DFT results

r²SCAN run on orthorhombic SrW4Ge in Amm2 finished: volume = 20.4 Å³/atom
BEEF-vdW run on rhombohedral ordered Hf0.5Zr1.5C in R-3m, compare: mixture finished: formation energy in BEEF-vdW = -0.640 eV per atom, spread of the formation energy over BEEF-vdW's ensemble = 0.145 eV per atom, spread of the energy above the mixture of its competing phases = 5 meV per atom, share of the ensemble in which it lies below the mixture of its competing phases = 23 %
r²SCAN run on tetragonal Cu2SiO3 in I4/mmm finished: formation energy = -1.61 eV/atom
r²SCAN run on monoclinic Ti2Mn3Al in C2/m, (31-1) surface finished: work function = 3.78 eV
r2SCAN+rVV10 run on orthorhombic In2SnO4 in Pbca finished: density = 6.64 g/cm³, energy above competing phases = 49 meV/atom, cohesive energy = 4.61 eV/atom
r²SCAN run on tetragonal Rb2K2ZrPo4 in P-42c finished: formation energy = -1.06 eV/atom
r²SCAN run on hexagonal DyZr3N2 in P63/mmc finished: formation energy = -1.25 eV/atom
GGA-PBEsol run on Mo9Ge in C2/m finished: volume = 15.2 Å³/atom
r2SCAN+rVV10 run on SnIrTeSe6 in P-31m finished: density = 6.82 g/cm³, energy above competing phases = 14 meV/atom, cohesive energy = 3.59 eV/atom
r2SCAN+rVV10 run on tetragonal YMn2P2 in I4/mmm finished: density = 5.60 g/cm³, energy above competing phases = 154 meV/atom, cohesive energy = 4.63 eV/atom, states at Fermi level = 0.52 per eV per atom
r2SCAN+rVV10 run on BiIn3Te6 in P-31c finished: computed band gap = 1.70 eV
r²SCAN run on Fe4CoSiB2 in I4/mcm, (105) surface finished: surface energy = 2.42 J/m2